Within SevenNet-0+D3(BJ) (machine-learned potential), CdKSb (P4/nmm) (-0.75% [110] uniaxial strain) is found to have a lowest Γ-point phonon frequency excluding acoustic modes (imaginary reported as negative) of 33.72 1/cm.
Within PET-OMAD-S (machine-learned potential), wurtzite indium(III) antimonide (uniaxial [1-100] strain of +1.5%, laterally clamped) is found to have a lowest Γ-point phonon frequency excluding acoustic modes (imaginary reported as negative) of 32.87 1/cm.
ZrHfS4 (P-3m1) (+4.5% (0001) biaxial strain, out-of-plane dimension fixed) was studied in LDA, where its lowest Γ-point phonon frequency excluding acoustic modes (imaginary reported as negative) equals 23.42 1/cm.
Ga3AlP2Sb2 (Amm2) was studied in PBE, where its lowest Γ-point phonon frequency excluding acoustic modes (imaginary reported as negative) equals 49.50 1/cm.
Within PBEsol, hexagonal titanium diboride (16 GPa) is found to have a lowest Γ-point phonon frequency excluding acoustic modes (imaginary reported as negative) of 566.7 1/cm.
aluminum nitride was studied in PET-MAD-S 1.6 (machine-learned potential), where its lowest Γ-point phonon frequency excluding acoustic modes (imaginary reported as negative) equals 249.1 1/cm.
Co5PtZrGe6 (Cmm2) was studied in PET-OMat-S (machine-learned potential), where its lowest Γ-point phonon frequency excluding acoustic modes (imaginary reported as negative) equals -105.9 1/cm.
Within MACE-MPA-0+D3(BJ) (machine-learned potential), ZnMgSi2O6 (R3) is found to have a lowest Γ-point phonon frequency excluding acoustic modes (imaginary reported as negative) of 150.6 1/cm.
potassium germanium iodide (Pm-3m) was studied in PET-OMat-S (machine-learned potential), where its lowest Γ-point phonon frequency excluding acoustic modes (imaginary reported as negative) equals -101.2 1/cm.
AgNa2I3 (P-3m1) was studied in PBEsol, where its lowest Γ-point phonon frequency excluding acoustic modes (imaginary reported as negative) equals 40.23 1/cm.
ZnMgO2 (P3m1) ([1-100]–[11-20] shear strain: +4.5%) was studied in PBE+U, where its lowest Γ-point phonon frequency excluding acoustic modes (imaginary reported as negative) equals 133.0 1/cm.
Within optB86b-vdW, hexagonal diamond silicon (P6_3/mmc) (under biaxial strain of +1.5% in the (0001) plane) is found to have a lowest Γ-point phonon frequency excluding acoustic modes (imaginary reported as negative) of 98.50 1/cm.
CrNbZrN3 (Imm2) was studied in SevenNet-0 (machine-learned potential), where its lowest Γ-point phonon frequency excluding acoustic modes (imaginary reported as negative) equals 111.6 1/cm.
Sc2LuAl3O9 (Cmmm) was studied in MACE-MPA-0 (machine-learned potential), where its lowest Γ-point phonon frequency excluding acoustic modes (imaginary reported as negative) equals -271.7 1/cm.
Hf2LaKO6 (Amm2) was studied in SevenNet-l3i5 (machine-learned potential), where its lowest Γ-point phonon frequency excluding acoustic modes (imaginary reported as negative) equals -27.53 1/cm.
W2GeSiO8 (Pmmm) was studied in PET-OMAD-S (machine-learned potential), where its lowest Γ-point phonon frequency excluding acoustic modes (imaginary reported as negative) equals -168.5 1/cm.